1. gas-phase dissociative ionization e⁻ + S(NHMe)(NEtMe) → S(NEtMe)⁺ + NHMe + 2 e⁻: CCSD(T)//ωB97X-D3(BJ) (remark: not checked against measurements) 0 K thermochemical threshold energy 9.75 eV
2. the gas-phase dissociative ionization e⁻ + Zr(OMe)4(SMe2) → Zr(OMe)4⁺ + Me2S + 2 e⁻: B2GP-PLYP-D3(BJ)//ωB97X-D3(BJ) (remark: not checked against measurements) 0 K thermochemical threshold energy 9.49 eV
3. gas-phase dissociative ionization e⁻ + VEt4 → VEt3 + C2H5⁺ + 2 e⁻: r2SCAN-D4//ωB97X-D3(BJ) (remark: not checked against measurements) 0 K thermochemical threshold energy 10.26 eV
4. the gas-phase dissociative electron attachment e⁻ + W(CO)5(NMe3) → W(CO)4(NMe3)⁻ + CO: r2SCAN-D4//ωB97X-D3(BJ) (remark: not checked against measurements) 0 K thermochemical threshold energy 0.45 eV
5. the gas-phase dissociative electron attachment e⁻ + La(OEt)3 → La(OEt)2 + OEt⁻: B2GP-PLYP-D3(BJ)//ωB97X-D3(BJ) (remark: not checked against measurements) 0 K thermochemical threshold energy 2.99 eV
6. gas-phase dissociative electron attachment e⁻ + La(OH)(OEt)2 → La(OH)(OEt) + OEt⁻: ωB97M-V//ωB97X-D3(BJ) (remark: not checked against measurements) 0 K thermochemical threshold energy 3.10 eV
7. gas-phase dissociative ionization e⁻ + Se(NMe2)2 → Se(NMe2) + NMe2⁺ (rearranged) + 2 e⁻: ωB97M-V//ωB97X-D3(BJ) (remark: not checked against measurements) 0 K thermochemical threshold energy 7.54 eV
8. gas-phase dissociative electron attachment e⁻ + Hf(OMe)3(OSiMe3) → Hf(OMe)2(OSiMe3) + OCH3⁻: r2SCAN-D4//ωB97X-D3(BJ) (remark: not checked against measurements) 0 K thermochemical threshold energy 3.51 eV
9. gas-phase ion-pair formation e⁻ + ScCp2H → ScCpH⁺ + Cp⁻ + e⁻: PBE0-D3(BJ)//ωB97X-D3(BJ) (remark: not checked against measurements) 0 K thermochemical threshold energy 8.45 eV
10. the gas-phase dissociative electron attachment e⁻ + NbO(OH)(OiPr)2 → Nb(OH)(OiPr)2 + O⁻: B2GP-PLYP-D3(BJ)//ωB97X-D3(BJ) (remark: not checked against measurements; a ground state's spin is unsure) 0 K thermochemical threshold energy 6.55 eV
11. gas-phase dissociative electron attachment e⁻ + Ge(NH2)(dmamp) → Ge(dmamp)⁻ (rearranged) + NH2, dmamp: 1-dimethylamino-2-methyl-2-propoxo: ωB97M-V//ωB97X-D3(BJ) (remark: not checked against measurements) 0 K thermochemical threshold energy 3.39 eV
12. the gas-phase ion-pair formation e⁻ + Ni(CO)(PH3) → Ni(PH3)⁻ (as loosely held pieces) + CO⁺ + e⁻: r2SCAN-D4//ωB97X-D3(BJ) (remark: not checked against measurements; the double hybrid and the other functionals disagree; another form is lower in this method) 0 K thermochemical threshold energy 16.31 eV
13. e + TaCl₄(OSiH₃) → Cl + TaCl₃(OSiH₃)+ + 2e (dissociative ionization, gas phase): CCSD(T)//ωB97X-D3(BJ) (remark: not checked against measurements) 0 K thermochemical threshold energy 10.34 eV
14. gas-phase dissociative electron attachment e⁻ + PdH(hfac) → PdH + hfac⁻, hfac: hexafluoroacetylacetonato: r2SCAN-D4//ωB97X-D3(BJ) (remark: not checked against measurements) 0 K thermochemical threshold energy -0.97 eV
15. gas-phase dissociative electron attachment e⁻ + Sb(NHMe)3 → Sb(NHMe)2 + NHMe⁻: ωB97M-V//ωB97X-D3(BJ) (remark: not checked against measurements) 0 K thermochemical threshold energy 2.21 eV
16. gas-phase dissociative ionization e⁻ + La(NH2)(OiPr)2 → La(NH2)(OiPr) + OiPr⁺ (rearranged) + 2 e⁻: B2GP-PLYP-D3(BJ)//ωB97X-D3(BJ) (remark: not checked against measurements) 0 K thermochemical threshold energy 10.37 eV